Compound, Space group, Case, Method, Remark, Result
AgCa2Si3, Fmmm, "r²SCAN geometry, a < b < c setting", HSE06 + Boltzmann transport with a constant mean free path, the same calculation in r2SCAN missed its lab check; the mean Hall coefficient's sign depends on the scattering that is assumed; so anisotropic that a polycrystal's value can lie far from the mean, "ordinary Hall effect (OHE) coefficient in a weak a-axis magnetic field at 295 K (negative for electrons) -5.34 ×10⁻¹⁰ m³/C; initial slope dρ_H/dB of the ordinary Hall resistivity for B ∥ b at 295 K (negative if electron-like) -18.3 ×10⁻¹⁰ m³/C; normal Hall coefficient at 295 K in a weak magnetic field parallel to c (negative for n-type conduction) 14.8 ×10⁻¹⁰ m³/C; low-field ordinary Hall constant at 295 K, averaged over field directions (positive if hole-like) -2.94 ×10⁻¹⁰ m³/C"
bare Ru(0001) slab, -, "1,3-dimethylimidazol-2-ylidene adsorbed, supercell area of 1.01 nm²", transition-state theory on r2SCAN+rVV10, -, "activation energy for molecular desorption from the Arrhenius equation at 250 °C 3.12 eV; log₁₀ of the Arrhenius prefactor for desorption of the intact molecule, in s⁻¹, at 250 °C 19.6; 150 °C rate constant for desorption as the intact molecule, as log10(k/s⁻¹) -17.5; 250 °C rate constant for desorption as the intact molecule, as log10(k/s⁻¹) -10.4; 350 °C rate constant for desorption as the intact molecule, as log10(k/s⁻¹) -5.6; 450 °C rate constant for desorption as the intact molecule, as log10(k/s⁻¹) -2.2"